Relaxed structures from a DFT study of Hf on Al's site next to interstitial H in Al2O3 (C2/m)

They can include metastable forms and reference structures, such as a clean host or a free molecule. Learned potentials proposed many of the starting structures, and made any amorphous part.

A periodic cell (Al75HHfO114, charge +2), relaxed in HSE06:
191
Lattice="1.3653 11.6324 -5.4461 -10.4372 5.8162 -5.4461 3.1706 7.2702 10.8922" pbc="T T T"
Al -8.404 14.54 -9.282
Al -8.407 17.437 -9.278
O -8.027 11.624 -7.575
O -8 14.538 -7.576
O -7.996 17.44 -7.573
Al -5.207 13.084 -7.055
Al -5.231 15.996 -7.079
O -4.266 11.633 -6.769
O -4.281 14.547 -6.772
Al -2.457 14.503 -6.499
Al -8.314 10.174 -6.442
Al -8.316 13.086 -6.449
Al -8.325 15.986 -6.444
O -6.483 10.176 -5.82
O -0.587 11.618 -5.807
O -6.494 13.085 -5.814
O -6.493 15.989 -5.804
O -6.494 18.899 -5.8
O -8.446 8.709 -5.105
O -2.576 10.174 -5.083
O -8.45 11.643 -5.1
O -2.575 13.089 -5.071
O -8.495 14.537 -5.078
O -2.66 15.992 -5.119
Al -6.652 5.818 -4.458
Al -6.626 8.722 -4.468
Al -0.746 10.141 -4.451
Al -6.63 11.624 -4.465
Al -0.744 12.984 -4.459
Al -6.693 14.521 -4.457
Al -6.686 17.461 -4.45
Al -6.648 20.362 -4.44
O -4.805 8.723 -4.133
O 1.091 10.174 -4.121
O -4.805 11.62 -4.121
O 1.102 13.106 -4.1
O -4.851 14.492 -4.129
O -4.847 17.486 -4.129
Al -4.031 15.989 -4.004
Al -3.875 7.268 -3.853
Al -3.865 10.168 -3.839
Al -3.872 13.066 -3.826
O -6.977 4.364 -3.331
O -6.978 7.279 -3.325
O -1.071 8.707 -3.314
O -6.978 10.174 -3.325
O -1.061 11.597 -3.308
O -6.99 13.069 -3.317
O -6.953 15.99 -3.324
O -6.978 18.907 -3.314
O -6.965 21.812 -3.31
O -1.106 14.446 -3.211
H -2.491 16.001 -2.313
O -3.449 15.992 -2.241
O -3.471 4.36 -2.128
O -3.492 7.285 -2.141
O -3.469 10.177 -2.131
O -3.489 13.088 -2.115
O -3.489 18.9 -2.115
Al -0.633 5.832 -1.649
Al -6.583 7.279 -1.616
Al -0.662 8.72 -1.614
Al -6.567 10.181 -1.615
Al -0.662 11.608 -1.601
Al -6.565 13.086 -1.616
Al -6.588 15.994 -1.615
Al -6.564 18.901 -1.616
Al -6.561 21.804 -1.606
Al -0.598 14.49 -1.508
Al -0.597 17.504 -1.509
O -5.613 14.553 -1.351
O 0.286 15.997 -1.36
O 0.242 4.358 -1.276
O -5.653 5.816 -1.33
O 0.282 7.276 -1.316
O -5.635 8.725 -1.323
O 0.276 10.164 -1.318
O -5.628 11.634 -1.325
O 0.304 13.04 -1.294
O -5.613 17.433 -1.348
O -5.624 20.35 -1.319
Al -3.828 5.847 -1.052
Al -3.8 8.735 -1.003
Al -3.792 11.612 -0.997
Al 2.137 13.066 -0.973
Al -3.788 20.384 -0.998
Al -3.831 14.455 -0.911
Al -3.83 17.537 -0.912
O -1.955 2.822 -0.414
O -1.958 5.897 -0.413
O -1.958 8.735 -0.362
O -7.847 10.182 -0.354
O -1.962 11.645 -0.362
O -7.841 13.104 -0.357
O -1.976 14.564 -0.385
O -1.976 17.426 -0.387
O -3.956 15.996 0.315
O -3.944 7.264 0.375
O -3.946 10.183 0.363
O 1.951 11.627 0.372
O -3.951 13.084 0.385
O 1.953 14.548 0.372
O -3.949 18.907 0.385
O -3.944 21.806 0.362
Hf -2.015 4.36 1.021
Al -2.116 7.367 0.987
Al -2.12 10.208 0.998
Al -8.01 11.632 1.008
Al -2.115 13.081 1.022
Al -2.111 15.999 1.002
Al -2.115 18.922 1.019
O -0.27 7.249 1.346
O -6.175 8.731 1.327
O -0.285 10.189 1.319
O -6.176 11.634 1.324
O -0.279 13.102 1.316
O -6.164 14.542 1.307
O -0.27 15.995 1.296
O -6.17 17.45 1.307
O -0.279 18.886 1.312
O -6.177 20.362 1.323
O -0.064 4.362 1.399
Al -5.244 7.286 1.621
Al 0.648 8.738 1.614
Al -5.24 10.184 1.611
Al 0.653 11.642 1.612
Al -5.253 13.083 1.629
Al 0.672 14.546 1.623
Al -5.24 15.997 1.6
Al 0.672 17.444 1.621
Al -5.256 18.909 1.619
Al 0.804 2.849 1.651
Al 0.801 5.877 1.655
O -2.427 8.756 2.138
O -2.433 11.643 2.137
O -2.436 14.551 2.12
O -2.435 17.448 2.119
O -2.432 20.362 2.133
O -2.472 5.907 2.235
O 1.074 8.738 3.314
O -4.83 10.183 3.314
O 1.066 11.638 3.312
O -4.83 13.083 3.321
O 1.068 14.543 3.321
O -4.852 15.998 3.306
O 1.066 17.44 3.321
O 1.043 20.332 3.303
O 1.096 2.891 3.361
O 1.095 5.838 3.364
Al -2.028 8.753 3.846
Al -2.029 11.644 3.844
Al -2.022 14.543 3.829
Al -2.023 17.446 3.829
O -1.089 10.196 4.13
O -6.988 11.623 4.128
O -1.087 13.093 4.118
O -6.979 14.522 4.128
O -1.087 15.995 4.111
O -1.059 7.321 4.151
Al 0.748 10.19 4.448
Al 0.751 13.087 4.447
Al -5.137 14.532 4.446
Al 0.741 18.881 4.447
Al 0.783 4.365 4.477
Al 0.779 7.3 4.475
Al -5.15 11.634 4.454
Al 0.75 15.987 4.453
O -3.324 8.715 5.084
O 2.58 10.183 5.077
O -3.322 11.631 5.083
O 2.586 13.079 5.074
O -3.31 14.535 5.073
O 2.582 15.988 5.085
O 0.594 5.819 5.821
O 0.6 8.729 5.815
O 0.593 11.633 5.808
O -5.312 13.089 5.812
O 0.594 14.535 5.806
Al 2.428 8.722 6.439
Al -3.481 10.184 6.439
Al 2.422 11.632 6.421
Al 2.423 14.536 6.429
O -1.64 10.173 6.772
O -1.641 13.082 6.773
Al -0.709 8.713 7.039
Al -0.702 11.628 7.046
O 2.115 7.274 7.58
O 2.121 10.179 7.561
O 2.116 13.08 7.559
Al 2.544 10.15 9.244
Al 2.516 7.256 9.283

A periodic cell (Al75HHfO114), relaxed in HSE06:
191
Lattice="1.3653 11.6324 -5.4461 -10.4372 5.8162 -5.4461 3.1706 7.2702 10.8922" pbc="T T T"
Al -8.379 17.417 -9.276
O -8.019 11.625 -7.577
O -8.006 14.536 -7.577
O -8.001 17.448 -7.566
Al -5.205 13.077 -7.066
Al -5.197 15.993 -7.062
O -4.271 11.623 -6.775
O -4.268 14.53 -6.778
Al -2.436 14.498 -6.458
Al -8.326 10.176 -6.439
Al -8.322 13.082 -6.449
Al -8.316 15.997 -6.441
O -6.49 10.173 -5.816
O -0.578 11.594 -5.83
O -6.498 13.079 -5.824
O -6.486 15.995 -5.814
O -6.491 18.903 -5.801
O -8.459 8.714 -5.089
O -2.577 10.16 -5.089
O -8.464 11.634 -5.095
O -2.587 13.044 -5.099
O -8.474 14.556 -5.084
O -2.709 15.995 -5.044
Al -6.641 5.809 -4.456
Al -6.639 8.721 -4.461
Al -0.734 10.123 -4.457
Al -6.64 11.626 -4.464
Al -0.702 12.944 -4.503
Al -6.671 14.527 -4.461
Al -6.67 17.47 -4.451
Al -6.642 20.362 -4.434
O -4.808 8.723 -4.132
O 1.113 10.155 -4.132
O -4.81 11.622 -4.131
O 1.148 13.06 -4.141
O -4.848 14.492 -4.146
O -4.845 17.498 -4.141
Al -3.876 7.27 -3.846
Al -3.869 10.174 -3.845
Al -3.869 13.071 -3.843
Al -4.047 15.994 -3.825
O -6.962 4.356 -3.322
O -6.965 7.267 -3.325
O -1.057 8.697 -3.32
O -6.968 10.175 -3.327
O -1.031 11.546 -3.329
O -6.989 13.075 -3.327
O -1.018 14.196 -3.276
O -6.935 15.996 -3.318
O -6.976 18.914 -3.304
O -6.953 21.819 -3.307
H -1.522 15.998 -2.32
O -3.486 4.361 -2.098
O -3.481 7.291 -2.143
O -9.308 8.708 -2.108
O -3.483 10.19 -2.138
O -3.497 13.096 -2.133
O -3.651 15.995 -2.131
O -3.494 18.897 -2.13
Al -0.669 2.902 -1.601
Al -0.67 5.824 -1.602
Al -6.581 7.276 -1.613
Al -0.639 8.742 -1.624
Al -6.565 10.183 -1.62
Al -0.64 11.665 -1.62
Al -6.594 13.079 -1.616
Al -0.675 14.603 -1.575
Al -6.572 15.996 -1.599
Al -0.676 17.395 -1.577
Al -6.577 18.915 -1.602
Al -6.554 21.813 -1.606
O 0.252 4.363 -1.283
O -5.635 5.825 -1.332
O 0.275 7.276 -1.324
O -5.638 8.728 -1.333
O 0.287 10.196 -1.321
O -5.638 11.637 -1.331
O 0.285 13.119 -1.283
O -5.667 14.526 -1.305
O 0.403 15.999 -1.283
O -5.663 17.463 -1.294
O -5.627 20.359 -1.316
Al -3.804 5.857 -1.013
Al -3.802 8.747 -1.008
Al -3.795 11.645 -1.003
Al 2.114 13.094 -0.978
Al -3.827 14.538 -0.984
Al -3.823 17.454 -0.983
Al -3.783 20.355 -1
O -1.979 2.848 -0.372
O -1.98 5.878 -0.373
O -1.944 8.766 -0.39
O -7.834 10.185 -0.352
O -1.951 11.656 -0.379
O -7.859 13.097 -0.348
O -1.981 14.548 -0.344
O -1.981 17.447 -0.345
O -3.953 7.314 0.345
O -3.944 10.202 0.353
O 1.961 11.638 0.377
O -3.955 13.093 0.363
O 1.982 14.543 0.389
O -3.967 15.996 0.375
O -3.954 18.903 0.366
O -3.934 21.801 0.36
Al -2.069 7.417 0.939
Al -2.103 10.243 0.983
Al -8.008 11.642 1.008
Al -2.115 13.114 0.991
Al -2.134 15.999 1.003
Al -2.12 18.895 0.989
Hf -2.203 4.365 1.286
O -0.219 7.298 1.303
O -6.17 8.739 1.324
O -0.259 10.207 1.315
O -6.171 11.641 1.326
O -0.274 13.106 1.333
O -6.181 14.544 1.335
O -0.282 15.996 1.318
O -6.188 17.446 1.339
O -0.282 18.892 1.327
O -6.174 20.347 1.323
O -0.156 4.364 1.399
Al 0.742 2.864 1.639
Al 0.744 5.864 1.639
Al -5.232 7.289 1.605
Al 0.682 8.76 1.619
Al -5.231 10.19 1.606
Al 0.666 11.658 1.618
Al -5.239 13.093 1.612
Al 0.671 14.553 1.61
Al -5.25 15.995 1.621
Al 0.664 17.444 1.605
Al -5.243 18.894 1.61
Al -5.222 21.79 1.606
O -2.398 8.816 2.111
O -2.423 11.667 2.126
O -2.442 14.55 2.138
O -2.444 17.448 2.134
O -2.431 20.352 2.12
O -2.386 6.166 2.168
O 1.128 5.841 3.34
O 1.068 8.735 3.327
O -4.833 10.178 3.312
O 1.066 11.636 3.326
O -4.836 13.087 3.317
O 1.063 14.54 3.319
O -4.847 15.997 3.323
O 1.058 17.436 3.312
O 1.053 20.334 3.305
Al -2.012 8.7 3.822
Al -2.019 11.624 3.832
Al -2.023 14.533 3.835
Al -2.031 17.438 3.832
O -1.089 10.169 4.13
O -6.978 11.629 4.127
O -1.089 13.081 4.13
O -6.987 14.541 4.129
O -1.092 15.988 4.123
O -1.082 7.248 4.159
Al -5.139 11.628 4.448
Al 0.748 15.987 4.448
Al 0.736 18.88 4.439
Al 0.814 4.367 4.469
Al 0.746 7.274 4.472
Al 0.745 10.181 4.463
Al 0.746 13.087 4.457
Al -5.145 14.536 4.451
O -3.316 8.714 5.068
O 2.572 10.184 5.093
O -3.311 11.624 5.077
O 2.571 13.09 5.093
O -3.312 14.533 5.079
O 2.585 15.984 5.08
O 0.614 5.825 5.837
O 0.591 8.727 5.821
O 0.587 11.632 5.824
O -5.292 13.071 5.808
O 0.589 14.537 5.811
Al 2.42 8.726 6.447
Al -3.473 10.171 6.431
Al 2.415 11.627 6.449
Al 2.422 14.52 6.443
O -1.637 10.176 6.777
O -1.634 13.08 6.777
Al -0.712 8.713 7.047
Al -0.7 11.627 7.074
O 2.115 7.276 7.584
O 2.101 10.178 7.587
O 2.1 13.078 7.585
Al 2.533 7.265 9.276

A periodic cell (Al75HHfO114, charge -1, net moment 1 μB), relaxed in HSE06:
191
Lattice="1.3653 11.6324 -5.4461 -10.4372 5.8162 -5.4461 3.1706 7.2702 10.8922" pbc="T T T"
Al -8.436 14.496 -9.265
Al -8.437 17.424 -9.267
O -8.058 12.003 -7.626
O -8.04 14.632 -7.56
O -8.018 17.474 -7.57
Al -5.213 13.081 -7.051
Al -5.195 15.989 -7.046
O -4.263 14.535 -6.763
Hf -8.069 10.176 -6.727
O -4.269 11.639 -6.749
Al -8.36 13.218 -6.379
Al -2.428 14.535 -6.435
Al -8.335 16.047 -6.433
O -0.614 11.614 -5.809
O -6.48 13.143 -5.782
O -6.489 16.018 -5.804
O -6.487 18.904 -5.806
O -6.307 10.178 -5.588
O -8.438 8.641 -5.05
O -2.598 10.179 -5.076
O -8.436 11.712 -5.054
O -2.579 13.093 -5.072
O -8.49 14.586 -5.059
O -2.573 15.997 -5.083
Al -0.766 10.174 -4.457
Al -0.748 13.085 -4.459
Al -6.631 5.802 -4.436
Al -6.633 8.708 -4.374
Al -6.632 11.649 -4.376
Al -6.629 14.555 -4.441
Al -6.645 17.454 -4.448
Al -6.651 20.357 -4.446
O -4.796 8.704 -4.055
O 1.073 10.154 -4.122
O -4.795 11.66 -4.057
O 1.089 13.076 -4.119
O -4.793 14.557 -4.115
O -4.804 17.461 -4.128
Al -3.849 7.259 -3.821
Al -3.885 10.182 -3.824
Al -3.855 13.107 -3.813
Al -3.862 16.011 -3.839
O -6.946 4.353 -3.306
O -6.949 7.243 -3.282
O -1.078 8.726 -3.326
O -1.07 11.637 -3.317
O -6.947 13.116 -3.286
O -1.05 14.544 -3.329
O -6.954 16.006 -3.314
O -6.967 18.903 -3.317
O -6.975 21.807 -3.314
O -6.992 10.18 -3.245
O -3.471 4.355 -2.123
O -3.463 7.266 -2.111
O -3.472 10.186 -2.113
O -3.46 13.1 -2.107
O -3.456 15.996 -2.143
O -3.463 18.904 -2.145
Al -0.693 5.841 -1.648
Al -6.548 7.262 -1.585
Al -0.691 8.752 -1.618
Al -6.553 10.182 -1.564
Al -0.681 11.651 -1.609
Al -6.549 13.099 -1.586
Al -0.657 14.548 -1.623
Al -6.559 16.001 -1.605
Al -0.64 17.448 -1.646
Al -6.572 18.892 -1.606
Al -6.581 21.79 -1.607
O 0.208 4.361 -1.45
O 0.29 15.994 -1.357
O -5.617 5.807 -1.307
O 0.222 7.304 -1.299
O -5.622 8.722 -1.296
O 0.25 10.202 -1.314
O -5.621 11.641 -1.296
O 0.271 13.094 -1.325
O -5.615 14.553 -1.324
O -5.613 17.451 -1.341
O -5.633 20.344 -1.335
Al -3.781 5.81 -0.988
Al -3.786 8.727 -0.987
Al -3.787 11.645 -0.977
Al 2.115 13.106 -0.998
Al -3.78 14.558 -0.983
Al -3.761 17.449 -1.009
Al -3.792 20.33 -0.987
O -1.96 2.903 -0.368
O -1.958 5.817 -0.373
O -1.97 8.74 -0.36
O -1.965 11.641 -0.356
O -7.859 13.081 -0.37
O -1.942 14.539 -0.376
O -1.933 17.45 -0.429
O -7.859 10.179 -0.348
O -3.917 15.995 0.336
O -3.921 18.901 0.334
O -3.943 7.273 0.37
O -3.953 10.187 0.382
O 1.953 11.641 0.367
O -3.948 13.099 0.389
O 1.969 14.526 0.354
O -3.953 21.788 0.384
Al -2.095 4.357 0.972
Al -2.11 7.269 0.985
Al -2.126 10.181 1.002
Al -8.025 11.633 0.999
Al -2.117 13.09 1.005
Al -2.064 15.987 0.959
Al -2.06 18.912 0.96
O -6.311 17.446 1.222
O -0.241 4.355 1.275
O -0.273 7.263 1.316
O -6.178 8.737 1.323
O -0.287 10.176 1.319
O -6.183 11.648 1.329
O -0.272 13.076 1.31
O -6.184 14.572 1.281
O -0.221 15.961 1.255
O -0.216 18.939 1.267
O -6.193 20.319 1.274
Al 0.68 2.895 1.597
Al 0.683 5.815 1.594
Al -5.239 7.285 1.607
Al 0.642 8.723 1.614
Al -5.249 10.196 1.625
Al 0.653 11.625 1.603
Al -5.256 13.123 1.636
Al 0.678 14.52 1.598
Al -5.223 16.071 1.59
Al 0.636 17.447 1.598
Al -5.227 18.822 1.587
O -2.145 17.45 2.037
O -2.409 5.808 2.102
O -2.424 8.72 2.126
O -2.429 11.631 2.137
O -2.395 14.545 2.12
O -2.393 20.351 2.122
H -4.357 17.446 2.281
O 1.063 2.913 3.31
O 1.062 5.816 3.308
O 1.055 8.719 3.306
O -4.847 10.148 3.328
O 1.045 11.63 3.304
O -4.869 12.989 3.344
O 1.048 14.541 3.304
O -4.884 15.619 3.272
O 1.034 17.447 3.309
O 1.066 20.353 3.327
Al -2.024 8.72 3.831
Al -2.037 11.629 3.844
Al -2.05 14.545 3.841
Al -2.043 17.45 3.801
O -1.082 7.27 4.095
O -1.095 10.176 4.117
O -7.018 11.607 4.137
O -1.106 13.085 4.12
O -1.104 15.987 4.138
O -7.046 14.506 4.153
Al 0.754 4.368 4.443
Al 0.749 7.268 4.447
Al 0.744 10.17 4.434
Al 0.731 13.091 4.432
Al 0.723 15.992 4.445
Al -5.17 11.571 4.473
Al -5.192 14.404 4.521
Al 0.726 18.897 4.453
O 2.553 10.169 5.042
O 2.541 13.095 5.043
O -3.311 8.725 5.073
O -3.322 11.605 5.098
O -3.311 14.482 5.116
O 2.556 15.993 5.07
O 0.59 5.812 5.804
O 0.599 8.721 5.788
O 0.568 11.629 5.793
O -5.323 13.036 5.845
O 0.577 14.546 5.796
Al 2.428 8.727 6.419
Al -3.469 10.169 6.45
Al 2.355 11.631 6.422
Al 2.416 14.536 6.416
O -1.622 10.177 6.77
O -1.623 13.081 6.786
Al -0.663 8.738 7.058
Al -0.698 11.628 7.065
O 2.04 10.152 7.55
O 2.037 13.11 7.548
O 2.099 7.267 7.569
Al 2.475 10.152 9.247
Al 2.478 7.241 9.279

A periodic cell (Al75HHfO114, charge +2), relaxed in DD-r2SCAN (33.2% exact exchange):
191
Lattice="1.3586 11.5454 -5.41 -10.3475 5.7727 -5.41 3.1359 7.2159 10.82" pbc="T T T"
Al -8.326 14.431 -9.219
Al -8.329 17.306 -9.216
O -7.952 11.536 -7.525
O -7.924 14.429 -7.525
O -7.921 17.309 -7.522
Al -5.162 12.986 -7.008
Al -5.187 15.876 -7.032
O -4.225 11.545 -6.726
O -4.241 14.438 -6.728
Al -2.432 14.394 -6.454
Al -8.242 10.097 -6.398
Al -8.243 12.988 -6.405
Al -8.252 15.866 -6.399
O -6.425 10.1 -5.779
O -0.577 11.53 -5.764
O -6.436 12.987 -5.772
O -6.435 15.869 -5.762
O -6.436 18.757 -5.758
O -8.374 8.642 -5.073
O -2.553 10.097 -5.05
O -8.378 11.555 -5.068
O -2.637 15.872 -5.084
O -2.553 12.99 -5.039
O -8.424 14.427 -5.045
Al -6.596 5.774 -4.428
Al -6.569 8.656 -4.439
Al -0.739 10.064 -4.421
Al -6.574 11.536 -4.436
Al -0.737 12.886 -4.427
Al -6.636 14.411 -4.427
Al -6.63 17.33 -4.42
Al -6.593 20.21 -4.41
O -4.764 8.658 -4.103
O 1.083 10.097 -4.09
O -4.764 11.532 -4.091
O 1.095 13.009 -4.069
O -4.81 14.383 -4.098
O -4.806 17.355 -4.098
Al -3.994 15.869 -3.973
Al -3.838 7.213 -3.826
Al -3.828 10.092 -3.812
Al -3.836 12.967 -3.8
O -6.923 4.331 -3.308
O -6.925 7.224 -3.302
O -1.066 8.641 -3.291
O -6.926 10.098 -3.302
O -1.055 11.509 -3.284
O -6.937 12.97 -3.294
O -6.899 15.87 -3.301
O -6.925 18.766 -3.29
O -6.912 21.649 -3.287
O -1.101 14.334 -3.186
H -2.468 15.881 -2.294
O -3.418 15.872 -2.223
O -3.438 4.327 -2.112
O -3.459 7.231 -2.126
O -3.435 10.101 -2.116
O -3.456 12.99 -2.101
O -3.456 18.759 -2.101
Al -0.631 5.789 -1.637
Al -6.532 7.225 -1.604
Al -0.66 8.654 -1.602
Al -6.517 10.105 -1.604
Al -0.66 11.52 -1.589
Al -6.515 12.987 -1.605
Al -6.537 15.874 -1.604
Al -6.514 18.76 -1.604
Al -6.511 21.641 -1.595
Al -0.595 14.379 -1.497
Al -0.593 17.376 -1.497
O 0.283 15.877 -1.354
O 0.239 4.325 -1.267
O -5.606 5.772 -1.322
O 0.28 7.221 -1.308
O -5.589 8.66 -1.315
O 0.275 10.088 -1.309
O -5.582 11.547 -1.317
O 0.303 12.941 -1.286
O -5.568 14.444 -1.343
O -5.567 17.302 -1.34
O -5.578 20.197 -1.311
Al -3.796 5.804 -1.043
Al -3.769 8.67 -0.995
Al -3.761 11.526 -0.989
Al 2.12 12.967 -0.964
Al -3.757 20.231 -0.99
Al -3.799 14.348 -0.906
Al -3.798 17.404 -0.907
O -1.939 2.798 -0.407
O -1.942 5.855 -0.407
O -1.941 8.67 -0.355
O -1.946 11.558 -0.357
O -7.777 13.006 -0.351
O -1.96 14.455 -0.38
O -1.96 17.296 -0.383
O -7.783 10.106 -0.348
O -3.926 15.877 0.312
O -3.915 7.211 0.371
O -3.917 10.107 0.359
O 1.933 11.539 0.368
O -3.921 12.986 0.38
O 1.934 14.439 0.368
O -3.919 18.765 0.38
O -3.914 21.643 0.358
Hf -1.997 4.327 1.017
Al -2.102 7.312 0.983
Al -2.106 10.132 0.992
Al -7.948 11.545 1.002
Al -2.102 12.983 1.015
Al -2.098 15.879 0.996
Al -2.101 18.78 1.012
O -0.27 7.194 1.34
O -6.128 8.667 1.321
O -0.285 10.113 1.314
O -6.129 11.547 1.318
O -0.28 13.004 1.31
O -6.117 14.434 1.302
O -0.271 15.876 1.289
O -6.123 17.319 1.302
O -0.28 18.744 1.305
O -6.13 20.209 1.317
O -0.057 4.329 1.395
Al 0.802 2.826 1.643
Al 0.799 5.834 1.646
Al -5.201 7.232 1.611
Al 0.643 8.673 1.604
Al -5.197 10.108 1.602
Al 0.648 11.555 1.603
Al -5.209 12.985 1.619
Al 0.666 14.437 1.614
Al -5.196 15.877 1.59
Al 0.667 17.313 1.612
Al -5.212 18.768 1.609
O -2.414 8.692 2.126
O -2.421 11.556 2.125
O -2.424 14.443 2.107
O -2.422 17.317 2.106
O -2.42 20.209 2.12
O -2.46 5.867 2.224
O 1.088 2.869 3.341
O 1.088 5.795 3.344
O 1.066 8.673 3.292
O -4.79 10.106 3.293
O 1.058 11.551 3.291
O -4.789 12.985 3.299
O 1.059 14.434 3.3
O -4.812 15.878 3.284
O 1.058 17.31 3.3
O 1.035 20.18 3.282
Al -2.018 8.689 3.821
Al -2.02 11.558 3.819
Al -2.012 14.434 3.804
Al -2.014 17.316 3.803
O -1.053 7.269 4.123
O -1.083 10.12 4.102
O -6.935 11.535 4.1
O -1.082 12.995 4.09
O -6.926 14.413 4.099
O -1.082 15.876 4.082
Al 0.772 4.332 4.449
Al 0.769 7.246 4.447
Al 0.738 10.114 4.421
Al -5.112 11.546 4.426
Al 0.741 12.989 4.42
Al -5.098 14.423 4.417
Al 0.74 15.867 4.426
Al 0.732 18.739 4.419
O 2.555 10.106 5.047
O 2.561 12.982 5.044
O -3.286 14.425 5.043
O -3.301 8.65 5.053
O -3.299 11.544 5.052
O 2.557 15.868 5.054
O 0.581 5.775 5.781
O 0.588 8.664 5.776
O 0.581 11.546 5.769
O -5.276 12.991 5.773
O 0.582 14.426 5.767
Al 2.401 8.657 6.397
Al -3.46 10.108 6.397
Al 2.395 11.544 6.38
Al 2.396 14.427 6.387
O -1.634 10.097 6.73
O -1.635 12.984 6.732
Al -0.707 8.648 6.993
Al -0.7 11.541 7.002
O 2.085 7.22 7.531
O 2.091 10.103 7.513
O 2.086 12.982 7.511
Al 2.484 7.201 9.223
Al 2.511 10.072 9.184

A periodic cell (Al75HHfO114), relaxed in DD-r2SCAN (33.2% exact exchange):
191
Lattice="1.3586 11.5454 -5.41 -10.3475 5.7727 -5.41 3.1359 7.2159 10.82" pbc="T T T"
Al -8.301 17.286 -9.214
O -7.945 11.538 -7.527
O -7.932 14.428 -7.527
O -7.926 17.318 -7.516
Al -5.162 12.979 -7.02
Al -5.154 15.874 -7.016
O -4.231 11.536 -6.732
O -4.229 14.422 -6.735
Al -8.253 10.1 -6.395
Al -8.25 12.985 -6.406
Al -2.413 14.39 -6.414
Al -8.243 15.878 -6.397
O -6.432 10.097 -5.776
O -0.569 11.507 -5.79
O -6.441 12.982 -5.783
O -6.429 15.875 -5.773
O -6.434 18.762 -5.76
O -8.388 8.649 -5.058
O -2.554 10.084 -5.058
O -8.393 11.548 -5.064
O -2.564 12.947 -5.067
O -8.403 14.447 -5.052
O -2.689 15.875 -5.013
Al -0.695 12.847 -4.472
Al -6.586 5.766 -4.427
Al -6.583 8.656 -4.432
Al -0.727 10.047 -4.429
Al -6.585 11.54 -4.435
Al -6.616 14.418 -4.432
Al -6.615 17.34 -4.421
Al -6.587 20.21 -4.405
O -4.768 8.658 -4.103
O 1.105 10.079 -4.103
O -4.77 11.535 -4.103
O 1.14 12.962 -4.112
O -4.809 14.382 -4.118
O -4.805 17.369 -4.113
Al -3.84 7.216 -3.82
Al -3.832 10.098 -3.82
Al -3.833 12.973 -3.818
Al -4.014 15.875 -3.801
O -6.909 4.324 -3.3
O -6.911 7.213 -3.303
O -1.052 8.632 -3.298
O -6.914 10.099 -3.305
O -1.026 11.458 -3.306
O -6.936 12.977 -3.304
O -1.012 14.086 -3.251
O -6.881 15.876 -3.295
O -6.922 18.773 -3.282
O -6.899 21.656 -3.284
H -1.504 15.878 -2.304
O -3.453 4.329 -2.083
O -3.448 7.236 -2.128
O -9.227 8.643 -2.094
O -3.45 10.114 -2.125
O -3.465 12.999 -2.119
O -3.622 15.876 -2.119
O -3.462 18.757 -2.116
Al -0.666 2.881 -1.59
Al -0.667 5.781 -1.591
Al -6.531 7.222 -1.602
Al -0.637 8.678 -1.613
Al -6.514 10.107 -1.61
Al -0.639 11.578 -1.61
Al -6.544 12.981 -1.605
Al -0.671 14.493 -1.563
Al -6.522 15.877 -1.587
Al -0.672 17.267 -1.565
Al -6.528 18.774 -1.591
Al -6.503 21.65 -1.595
O 0.25 4.331 -1.276
O -5.59 5.781 -1.326
O 0.273 7.222 -1.317
O -5.591 8.663 -1.326
O 0.284 10.12 -1.314
O -5.592 11.551 -1.324
O 0.284 13.02 -1.274
O -5.622 14.417 -1.297
O 0.401 15.88 -1.276
O -5.617 17.333 -1.286
O -5.581 20.207 -1.308
Al -3.774 5.814 -1.005
Al -3.77 8.682 -1.001
Al -3.764 11.559 -0.995
Al 2.098 12.997 -0.97
Al -3.796 14.43 -0.978
Al -3.792 17.324 -0.977
Al -3.752 20.203 -0.993
O -1.963 2.827 -0.366
O -1.964 5.834 -0.368
O -1.929 8.702 -0.386
O -1.936 11.57 -0.375
O -7.769 10.109 -0.347
O -7.795 12.999 -0.343
O -1.965 14.44 -0.341
O -1.965 17.317 -0.342
O -3.923 7.26 0.34
O -3.915 10.127 0.348
O 1.942 11.551 0.373
O -3.925 12.995 0.358
O 1.963 14.436 0.385
O -3.938 15.877 0.37
O -3.925 18.762 0.362
O -3.905 21.638 0.356
Al -2.055 7.363 0.934
Al -2.089 10.168 0.975
Al -7.946 11.555 1.002
Al -2.102 13.016 0.983
Al -2.12 15.88 0.995
Al -2.107 18.754 0.982
Hf -2.187 4.332 1.278
O -0.22 7.244 1.296
O -6.122 8.674 1.317
O -0.261 10.131 1.308
O -6.123 11.554 1.319
O -0.276 13.008 1.327
O -6.134 14.435 1.329
O -0.283 15.877 1.311
O -6.141 17.316 1.332
O -0.284 18.751 1.32
O -6.128 20.195 1.317
O -0.153 4.332 1.392
Al 0.738 2.842 1.629
Al 0.74 5.821 1.629
Al -5.188 7.234 1.595
Al 0.676 8.696 1.608
Al -5.188 10.114 1.596
Al 0.66 11.572 1.608
Al -5.196 12.996 1.601
Al 0.666 14.445 1.6
Al -5.207 15.876 1.611
Al 0.658 17.314 1.594
Al -5.2 18.753 1.6
Al -5.18 21.627 1.596
O -2.386 8.752 2.098
O -2.411 11.58 2.112
O -2.43 14.441 2.124
O -2.432 17.318 2.12
O -2.419 20.2 2.106
O -2.373 6.125 2.156
O 1.12 5.798 3.318
O 1.06 8.67 3.304
O -4.793 10.102 3.29
O 1.057 11.549 3.303
O -4.796 12.989 3.295
O 1.055 14.431 3.297
O -4.807 15.877 3.301
O 1.05 17.305 3.29
O 1.045 20.183 3.283
Al -2.004 8.635 3.796
Al -2.011 11.537 3.807
Al -2.014 14.424 3.809
Al -2.021 17.308 3.806
O -1.077 7.195 4.132
O -1.084 10.094 4.101
O -6.925 11.542 4.098
O -1.084 12.983 4.1
O -6.934 14.433 4.1
O -1.087 15.869 4.093
Al 0.804 4.335 4.441
Al 0.737 7.22 4.444
Al 0.734 10.105 4.434
Al -5.101 11.541 4.419
Al 0.735 12.989 4.428
Al -5.107 14.428 4.422
Al 0.738 15.867 4.419
Al 0.726 18.738 4.41
O -3.293 8.649 5.037
O -3.289 11.538 5.045
O -3.289 14.424 5.047
O 2.559 15.864 5.048
O 2.546 10.108 5.062
O 2.545 12.993 5.061
O 0.602 5.782 5.796
O 0.578 8.662 5.781
O 0.574 11.545 5.783
O -5.256 12.974 5.767
O 0.577 14.428 5.77
Al 2.392 8.661 6.405
Al -3.452 10.095 6.388
Al 2.387 11.54 6.406
Al 2.394 14.412 6.4
O -1.631 10.1 6.734
O -1.629 12.982 6.734
Al -0.711 8.648 7.001
Al -0.698 11.54 7.028
O 2.086 7.222 7.535
O 2.071 10.103 7.538
O 2.07 12.98 7.536
Al 2.5 7.211 9.215
